Simulation summary

Compound, System, Functional, Remark, Transition-state energy referenced to the vapour-phase reactant [eV]
SiH2Cl–H bond-breaking step SiH3Cl* → SiH2Cl* + H* on Si-terminated TaSi2(10-12) with 3.9 N(CH3)2 nm⁻² preadsorbed, slab cell with a surface area of 1.53 nm², optB88-vdW//rev-vdW-DF2, "the same calculation in rev-vdW-DF2 missed its lab check on clean surfaces' barriers; the saddle has no imaginary mode on a rigid slab; the layer rearranges into a higher form than its reference, and a lower one may exist; any barrier to entering the layer is left out", -0.10